First-principles data

compound; space group; theory; remark; bulk modulus [GPa]
Ti2MoCu6; P6/mmm, #191; PET-MAD-S 1.6 (machine-learned potential); -; 144
ordered AlP0.4Sb0.6; C2, #5; PET-MAD-S 1.6 (machine-learned potential); -; 61
KCuS; P-6m2, #187; PBEsol; -; 48
TiV3; P4/nmm, #129; PBEsol; -; 164
La4Y4BiSb3; I4mm, #107; PET-MAD-S 1.6 (machine-learned potential); -; 52
Ca4PTe2Cl; I4/mmm; PBEsol; -; 39
SrCaAuAg; Amm2, #38; PBEsol; -; 41
Hf4ZnSnO2; P-6m2; PBEsol; -; 144
SrMgCu; P4/nmm, #129; PBEsol; -; 32
LaCoSn5; P4/mmm, #123; HSE06; -; 73
Ta4ON; I-4m2, #119; PBEsol; -; 280
Ga3AlAs3Sb; R3m, #160; PET-OMat-S+D3(BJ) (machine-learned potential); -; 62
CaAg2Te2; P-3m1, #164; LDA; -; 57
YNbO4; P2/c, #13; PBEsol; -; 161
NbOsBi; F-43m; PBEsol; -; 180
CuYIn; P63/mmc, #194; HSE06; -; 71
Zr2CrMnFe2; C2/m; PBEsol; -; 179
Pt3SiGe; Cmcm, #63; HSE06; -; 207
AgCu3; Pmmm, #47; r2SCAN; -; 139
HgSb2S2Cl2; C2/m, #12; PET-OMat-S (machine-learned potential); doubtful: it relaxed to a cell whose proportions differ from the given one's by over 8%; 7
YAg5; F-43m; HISS; -; 82
Hf2TaVS4Se4; C2/m, #12; rVV10; -; 37
LiFeCl6; P-1; r2SCAN; -; 21
Ti3Ge4Si2; C222, #21; PBEsol; -; 136
HfTiCN; Pmn21, #31; PET-MAD-S 1.6 (machine-learned potential); -; 222
Ta2TiMoSi4; Pmm2, #25; PET-OMAD-S (machine-learned potential); -; 178
W3Ir; Pm-3n, #223; HSE06; -; 346
ScNbMn2; P4/mmm; PET-OMat-S (machine-learned potential); -; 100
Cs2Li3I5; C2/m; PBEsol; -; 12
Ge3HfO8; P2/m, #10; PET-OMAD-S (machine-learned potential); -; 224
Sr2PdSe; R-3m, #166; PET-OMat-S (machine-learned potential); -; 35
La2Cr2O3Te2; I4/mmm, #139; PBEsol; not the ground state; 58